Simulation summary

Within PET-MAD-S 1.6 (machine-learned potential), NaCuZrTe3 in Pnma is found to have a V/N of 27.5 Å³/atom. Rb₂SbF₅ in Cmcm was studied in GGA-PBEsol, where its V/N equals 18.9 Å³/atom. W₂VSi₆ in I4/mmm was studied in r2SCAN+SOC, where its V/N equals 13.1 Å³/atom. Ni₃Cu₂Co₂ in P-1 was studied in r²SCAN, where its V/N equals 10.9 Å³/atom. Within GGA-PBEsol, Co7Rh in Imm2 is found to have a V/N of 10.9 Å³/atom. Ir₂Te₃ in Pbcn was studied in PET-OMAD-S+D3(BJ) (machine-learned potential), where its V/N equals 21.6 Å³/atom. Within PET-MAD-S 1.6 (machine-learned potential), TiSbSe in Immm is found to have a V/N of 21.3 Å³/atom. Within HSE06, ZnLaGe in I-4m2 is found to have a V/N of 23.3 Å³/atom. Y3ScGeBiTe2 in Pm was studied in GGA-PBEsol, where its V/N equals 27.0 Å³/atom. PdPt₂LaSi₂ in P-3m1 was studied in r²SCAN, where its V/N equals 18.1 Å³/atom. Within GGA-PBEsol, TiPtNi₃Si₃ in Cmm2 is found to have a V/N of 12.4 Å³/atom. Rh₇Ge in Pmm2 was studied in GGA-PBEsol, where its V/N equals 13.7 Å³/atom. Within rev-vdW-DF2, Ge₂SnClF₇ in Cm is found to have a V/N of 18.0 Å³/atom. Within GGA-PBEsol, PtIr₂ in Cmcm is found to have a V/N of 14.4 Å³/atom. Within optPBE-vdW, ordered Cs₀.₅Rb₀.₅InBr₂ in C2 is found to have a V/N of 42.0 Å³/atom. Within SevenNet-0 (machine-learned potential), ordered Ga₀.₅Al₀.₅Sb in Cm is found to have a V/N of 30.2 Å³/atom. Within r²SCAN, Hg2ZnCd3S2Se4 in P1 is found to have a V/N of 26.8 Å³/atom. Au₈TaZr in Cmmm was studied in GGA-PBEsol (remark: doubtful: it relaxed to a cell whose proportions differ from the given one's by over 8%), where its V/N equals 17.4 Å³/atom. SnPbCs₂GeTe₄ in Cm was studied in GGA-PBEsol, where its V/N equals 37.0 Å³/atom. Within MS-PBEl, BiCdCu in F-43m is found to have a V/N of 22.3 Å³/atom. InTi₈ in I4/mmm was studied in GGA-PBEsol, where its V/N equals 17.1 Å³/atom. Zn₃PtPd₃Mn in Pmmm was studied in PET-OMat-S (machine-learned potential), where its V/N equals 14.6 Å³/atom. PtCaP in P2₁3 was studied in r²SCAN, where its V/N equals 20.1 Å³/atom. Within HSEsol, GaMg₂Rh₃ in P4/mmm is found to have a V/N of 13.9 Å³/atom.